pseudomorphically strained In0.5Ga0.5P layer on GaAs(001), interface number 1
functional: HSE
remark: the alloy is an ordered stand-in; this method missed its lab check
valence band offset (VBM of GaAs less that of In0.5Ga0.5P): 0.36 eV

stack of amorphous SiO2 on amorphous InGaZnO4 (model 2), interface number 2
functional: HSE
remark: one small model of the interface; this method missed its lab check
valence band maximum of amorphous InGaZnO4 relative to that of amorphous SiO2: 0.73 eV
E_CBM(a-SiO2) − E_CBM(a-InGaZnO4): 4.12 eV

stack of SiO2 on the polar faces of GaN, interface 2, N-face GaN(000-1)/SiO2
functional: TASK
remark: one small model of the interface; the same calculation in HSE06 missed its lab check
energy by which the VBM of amorphous SiO2 lies below the VBM of GaN: 0.89 eV
electron barrier height from the GaN CBM to the amorphous SiO2 CBM: 4.50 eV

pseudomorphically strained Al0.25Ga0.75N layer on GaN(0001), interface 1, Ga-face GaN(0001)/Al0.25Ga0.75N
functional: HSE
remark: the alloy is an ordered stand-in; this method missed its lab check
valence band offset (VBM of GaN less that of Al0.25Ga0.75N): 0.22 eV